Computed values

| formula | symmetry | system | method | specific surface energy [J m⁻²] |
|---|---|---|---|---|
| Na₂SnGeI₃Br₃ | R3 | (2-1-13) surface plane | r2SCAN+rVV10 | 0.2 |
| Fe5AlS8 | P3m1 | (0001) surface | r2SCAN meta-GGA | 0.0 |